Simulation summary

Cs3Rb2AuBi2 (R-3m) by hybrid DFT (HSE06) -> calculated smallest direct gap 1.46 eV, calculated E$_{gap}$ with SO coupling 0.67 eV, calculated smallest same-k valence-to-conduction gap with SOC 1.06 eV
Li3CeY2Te6 (C2/m) by hybrid DFT (HSE06) -> calculated smallest direct gap 2.21 eV
PaVCl6 (C2/m) by hybrid DFT (HSE06) -> calculated smallest direct gap 3.22 eV
monoclinic PuCuAcO$_{6}$ (C2, No. 5) by r2SCAN+U -> calculated smallest direct gap 1.50 eV, calculated E$_{gap}$ with SO coupling 1.22 eV